Pd2La2O5 [#84] by DFT (PBEsol) → computed widest DOS gap near the Fermi level EF 1.221 eV, computed energy of the lowest unoccupied state relative to the highest occupied state 1.221 eV
thortveitite-type Sc2Ge2O7 by ωB97X → computed widest DOS gap near the Fermi level EF 11.40 eV, computed energy of the lowest unoccupied state relative to the highest occupied state 11.40 eV